Within optB88-vdW, a neutral Ge vacancy (site 4 of 4) in Ge4SSe2Te (space group R3m) (pure-element reservoirs, 32-atom supercell) (remark: doubtful: it includes the strain energy of another functional's geometry) is found to have a formation energy of 0.85 eV.
Within PBEsol, a neutral Pt-on-Ti antisite in half-Heusler TiPtSn (pure-element reservoirs, 24-atom supercell) is found to have a formation energy of 3.37 eV.
Si at the Ge position in TiRuGe (space group P4/nmm) (1 out of 8) was studied in PBEsol, where its lattice constant a equals 3.936 Å, its lattice constant c equals 6.058 Å, its mean distance from the doped site to its 9 nearest neighbours equals 2.637 Å and its change in volume per atom equals -0.474 %.
A thin film exposing the (100) face of MnP (manganese phosphide) (~8 Å thick) was studied in PBE, where its density of states within about 0.2 eV of the Fermi level equals 0.684 states/eV per atom, its spin polarisation near the Fermi level equals -14.29 % and its largest spin moment on one atom equals 2.450 μB.
An isolated sheet of CdCl2 (cadmium chloride) (space group R-3m) (3L) was studied in LDA, where its electron affinity equals 4.81 eV.
Within PET-OMAD-S (machine-learned potential), the Cd4SSe3 (010) surface (space group Cm) (6.4 Å thick layer) is found to have a surface energy of 0.34 J/m².
The (11-20) surface of GaAlN2 (space group P3m1) (4.8 Å film) was studied in PBE, where its computed smallest direct gap equals 1.528 eV.
A (111)-oriented surface of AcH2 (actinium dihydride) (space group Fm-3m) (16.9 Å thick layer) was studied in r²SCAN, where its distance between the film's outermost nuclei equals 15.36 Å and its shortest distance between two atoms equals 2.441 Å.